First-principles data

CsBiO2 (C2/c)
functional: revPBE
calculated minimum direct energy gap: 2.481 eV

WS2, sheet, +0.5% uniaxial strain in its plane, at right angles to a shortest lattice vector
functional: HSE06@PBE
calculated minimum direct energy gap: 2.458 eV

SrLuCuS3 (Cmcm, No. 63)
functional: HSEsol
calculated minimum direct energy gap: 2.478 eV

W2Mo2S7Se (Pm), -0.5% biaxial strain in the (001) plane
functional: PBE+D3(BJ)
calculated minimum direct energy gap: 1.378 eV